According to HSE06 ΔSCF on r2SCAN geometries, an In atom (with a share of the trapped electrons; neighbours O at 2.07, 2.22, 2.23 and 2.34 Å; H at 1.70 Å; nearest metal Ga at 2.88 Å; 1.7 Å from the defect) at an O vacancy with one H 2.3 Å away (charge -1; as H on metal; the missing O was bonded to 4 In; the metals nearest to the vacant site are Ga at 1.6 Å, In at 2.2 Å, In at 2.3 Å, In at 2.6 Å and In at 3.7 Å) in a-In-Ga-O (cation ratio In:Ga = 3:1) (remark: not checked against measurements; a learned potential made the glass; it may ionize in a larger cell; metals trap two of the electrons, and in HSE06 such forms are almost never as stable as charge +1; without the cell's charged background, about 0.2 eV higher per unit of positive charge) has an In 3d XPS binding energy shift vs. the mean over In atoms in the defect-free film of 0.25 eV.